Simulation summary

Q: What does PET-OMAD-S (machine-learned potential) give for ordered In₂P₀.₅As₀.₅Bi (Amm2, #38)?
A: The atomic volume is 32 Å³/atom.

Q: What does PBEsol give for the (001) surface of monoclinic GeO2 (P21/c) (9.6 Å film)?
A: The EA is 5.6 eV.

Task: estimate the r2SCAN result for a Hf_Zr center in AgZr₂S₄ (I4₁/amd, #141) (1 in every 8 substituted).
Answer: cell parameter a 7.564 Å, unit-cell edge length c 10.74 Å, mean distance between the dopant and its 6 nearest neighbours 2.559 Å and relative change in volume per atom -0.256 %

Task: estimate the r2SCAN+SOC result for a Ga_In center in InRh₄NbMg₂ (P4/mmm, #123) (1 in every 4 substituted).
Answer: N(E) within ~0.4 eV of E_F 0.305 states/eV per atom

Task: estimate the PBEsol+DMFT result for the (110) surface of Fe4CoSi (P4/mmm) (7.9 Å film).
Answer: theoretical energy gap 0.0 eV

Task: estimate the HSE06+D3 result for a two-dimensional structure of AlPS₄ (C2/m, #12) (number of layers: 3).
Answer: theoretical direct band gap 3.328 eV

Task: estimate the HSE06 result for a neutral v_O center in V₄Cu₃AgO₁₂ (Im3̄, #204) (40-atom cell, chemical potentials of the pure elements) (remark: doubtful: it includes the strain energy of another functional's geometry).
Answer: E_form -2.7 eV

Q: What does HSE06 give for a neutral As-on-Au antisite in Ti4AuC2As (P-6m2) (32-atom cell, from the pure elements) (remark: doubtful: it includes the strain energy of another functional's geometry)?
A: The E_form is -0.9 eV.